formula; symmetry; system; functional; remark; surface energy [J m-2]
Mg2SiO4(211) surface; Fd-3m, #227; -; r2SCAN meta-GGA; -; 1.8
Zr3O(10-11) surface; R-3m, #166; -; DFT (PBEsol); -; 1.8
Zn2RhO4(001) surface; Imma, #74; -; r2SCAN meta-GGA; -; 1.4
In2BiSb(100) surface; Cmmm, #65; -; r2SCAN+rVV10; perhaps lowered by a distortion; 0.4
Lu2Fe3Ru(10-10) surface; P63/mmc, #194; -; r2SCAN meta-GGA; -; 1.6
Cs5CBr4(10-1) surface; P-1, #2; -; r2SCAN meta-GGA; -; 0.2
MgTiWO6(11-20) surface; P3, #143; -; r2SCAN meta-GGA; -; 0.9
HfPd6Ga(201) surface; P4/mmm, #123; -; r2SCAN meta-GGA; -; 1.6
La2CuAlO6(21-31) surface; R-3, #148; -; r2SCAN+U; -; 1.5
chalcopyrite ZnGeSb2; I-42d; (211) surface; r2SCAN+D4; -; 0.7
Ga2Sb2S; P-6m2; (11-23) surface; r2SCAN+rVV10; -; 0.2
As4Te4(011) surface; P21/c, #14; -; r2SCAN+rVV10; -; 0.2
La2MgGeO6(100) surface; P21/c, #14; -; r2SCAN meta-GGA; -; 1.4
Ag2NbSbO6(001) surface; C2, #5; -; r2SCAN meta-GGA; may be polar; 1.2
Os2TaAl(01-18) surface; P-3m1, #164; -; r2SCAN meta-GGA; -; 3.0
Mn4NiPt3; I4/mmm; (213) surface; r2SCAN meta-GGA; -; 2.1